{"compound": "indium rhodium fluoride InRhF6", "space_group": "#148", "system": "Ir_Rh defect, substituted fraction x = 1/4", "method": "DFT (r2SCAN)", "unit-cell edge length a [angstrom]": 5.043, "lattice parameter c [angstrom]": 14.26, "⟨dNN⟩ (dopant site, 6-fold coordination) [angstrom]": 2.013, "relative variation of the volume per atom [%]": 0.470}